Calculated properties

* the Σ21 (4-21)[11-2] symmetric tilt grain boundary in diamond-cubic Ge: r2SCAN (remark: not checked against measurements) grain-boundary energy, γGB 0.660 J m-2, GB excess volume per unit area 0.24 Å
* gas-phase reaction SiCl(CH3)3 + Si(O)(OSiH3)3 → SiCl(CH2)(CH3)2 + Si(OH)(OSiH3)3, second reactant: a molecular model of a non-bridging oxygen, which is an Si-O radical; surface modeled: silica: transition-state theory with Eckart tunneling on PW6B95-D3(BJ)//ωB97X-D3(BJ) (remark: not checked against measurements; overstated, as the saddle lies below the reactants) log10 rate constant (cm3 molecule-1 s-1, 100 °C, high-P limit) -13.4, log10 rate constant (cm3 molecule-1 s-1, 200 °C, high-P limit) -14.1, log10 rate constant (cm3 molecule-1 s-1, 300 °C, high-P limit) -14.5, log10 rate constant (cm3 molecule-1 s-1, 400 °C, high-P limit) -14.8
* Be and Hf co-doped wurtzite AlN (12.5% and 12.5% of cation sites, respectively), cell and ions relaxed to zero stress, single Al36Be6Hf6N48 SQS cell: HSE06 (remark: linear only in small fields) static k value perpendicular to the c-axis at fixed strain 9.33, static k value along c at fixed strain 17.44
* B19 Mg0.5Cd0.5, r²SCAN geometry, b < a < c setting: r2SCAN Fermi velocity averaged over the Fermi surface 12.2 ×10⁵ m/s
* gaseous Cr(CO)4: ωB97M-V//PBE0-D3(BJ) ground-state spin multiplicity, M = 2S + 1 1
* AlN (aluminum nitride) in No. 186, Zn_Al at the (0001) I2 stacking fault, in the q = -1 charge state: r2SCAN (remark: not checked against measurements) dopant segregation energy at the site closest to the fault plane, taken from the side of the polar fault with the lower dopant energy, negative values meaning segregation is favored 0.146 eV, dopant segregation energy at the most favorable site near the fault, taken from the side of the polar fault with the lower dopant energy, negative values meaning segregation is favored -0.022 eV
* Sn on S's site in free-standing monolayer 1T-HfS2: r2SCAN+rVV10 (remark: a further charge may be stable) ground-state charge for electron chemical potential at midgap 2 e
* a free-standing (001) film of 8 cation layers cut from monoclinic (P21/c) Hf0.5Zr0.5O2, Hf and Zr in alternate planes, with 2 × (O replaced by 2 F) on each face per 27 Å² cell: HSE06 on r2SCAN+rVV10 geometries (remark: this method missed its lab check; the k-mesh can miss a band edge) ionisation potential from the bulk valence band maximum at the higher-vacuum-level face 10.32 eV, ionisation energy I from bulk Ev at the face with lower E_vac 10.22 eV
* AlHMe2 adsorbed on bare NiSi(010), in the setting Pnma, whose b is the shortest axis, intact molecule, surface coverage 0.89 nm^-2: r2SCAN+rVV10 (remark: partly dissociated, with a bond stretched by over 18%; the thin slab distorts; the surface is metastable, as it has a lower form; at best metastable, as a reacted form is lower in r2SCAN+rVV10) surface preparation energy (distortion to the adsorption geometry) 0.11 eV, adsorbate deformation energy 1.58 eV, interaction energy (E_int) of the distorted fragments, adsorbate and surface -3.89 eV, nonlocal dispersion component of E_ads -0.32 eV
* bare C54-phase TiSi2(001), surface Si atom (bonded to Si and 4 Ti, and to Ta of the adsorbate; level with the adsorbate-free surface's top heavy atom; one of 2 alike) beside reacted Ta(NtBu)(NEt2)3 (split into C12H29N3Ta (on Si and Ti) and C4H10N (on Si and Ti)), adsorption density 0.64 nm⁻²: r2SCAN on r2SCAN+rVV10 geometries (remark: the thin slab distorts; the surface is metastable, as it has a lower form; other products may be lower) Bader charge on Si in the ground state -0.82 e, net Bader charge of the core-ionized silicon atom, core-hole charge included -1.25 e, spread of the Si 2p3/2 initial-state shifts across like atoms (highest minus lowest) 0.31 eV
* monoclinic zirconia in No. 14, H_i–N_O, net charge 0, oxygen site of coordination number 3, defect symmetry C1: PBEsol at r2SCAN's lattice d(H···O) from the defect H to the closest acceptor it faces 2.117 Å, N-H bond distance at the defect site 1.040 Å
* gas-phase dissociation TaCl4(dmp) → TaCl4 + dmp, dmp: 3-dimethylaminopropyl: r2SCAN-D4//ωB97X-D3(BJ) (remark: not checked against measurements) bond dissociation energy at 0 K 3.02 eV
* non-crystalline In–Ga–Zn oxide with [In]:[Ga]:[Zn] = 2:2:1, In atom (bonded to 6 O at 2.12 to 2.33 Å), pristine structure from quench run 8: LAK on r2SCAN geometries (remark: such values missed their lab check, which had only other elements; a learned potential made the glass; the sign means little, as η is near 1) ¹¹⁵In quadrupolar coupling constant C_Q 160 MHz
* Pt adatom on a free-standing 1H-MoS2 monolayer with a single top-side S vacancy, biaxially stretched by 6%, adsorption minimum, atom coming from beneath the sheet: r2SCAN+rVV10 (remark: this method missed its lab check) height above the mid-plane of the sheet -1.19 Å
* MoH(cyclo[CCHCHCHCH])(CO)3 adsorbed on Mo(110): rev-vdW-DF2 (remark: some starts fell apart, so it may be short-lived) net Bader charge of the adsorbate -2.96 e, work function change upon adsorption at one adsorbate per 1.75 nm² -0.02 eV, maximum harmonic vibrational wavenumber of the adsorbate 3114 cm⁻¹
* cation-deficient wurtzite Al0.75Sc0.25N with 2.08% of cation sites vacant to compensate Si on 6.25% of cation sites, cell and ions relaxed to zero stress, single Al32Sc12Si3N48 SQS cell: HSE06 (remark: the same calculation in r2SCAN+rVV10 missed its lab check) electromechanical coupling factor kt² 16.3 %